Calculated properties

* BrK5O6 in C2/m: r²SCAN hole mass (at 2° from [10−1]) 9.1 m_e, hole mass (at 5° from [101]) 9.5 m_e, hole mass (along b) 27 m_e
* Pb2STe in R-3m: r2SCAN+rVV10 hole mass (in the ab plane) 0.15 m_e, hole mass (along c) 0.18 m_e
* ZnNiTiO(PO4)2 in Pnma: r2SCAN+U hole mass (along b) 1.5 m_e, hole mass (along c) 18 m_e
* Ba2FO3Sc in P4/nmm: r²SCAN hole mass (in the ab plane) 1.5 m_e
* Ge4La12S28Sn in P1: r²SCAN hole mass (at 8° from a) 3.4 m_e, hole mass (at 22° from the normal to the ab plane) 7.4 m_e, hole mass (at 14° from the normal to the ac plane) 12 m_e
* monoclinic germanium oxide in P21/c: r²SCAN hole mass (at 5° from c) 1.8 m_e, hole mass (along b) 3.3 m_e, hole mass (at 5° from the normal to the bc plane) 5.9 m_e
* Ca2O4Pd in Pbam: r²SCAN hole mass (along b) 1.6 m_e, hole mass (along c) 2.3 m_e, hole mass (along a) 2.6 m_e
* K3Pm2SmTe6 in C2/m: r2SCAN+rVV10 hole mass (along b) 0.39 m_e, hole mass (along a) 0.39 m_e, hole mass (normal to the ab plane) 2.0 m_e